Pb2Cd3SeTe4 (space group I4mm), at 1.5 GPa / DFT (PBEsol) / V/N: 28 Å^3/atom
tetragonal CuAuSn (space group I4/mmm, tetragonal), uniaxial strain ε = +2.4% along [100] / hybrid DFT (HSE06) / V/N: 18 Å^3/atom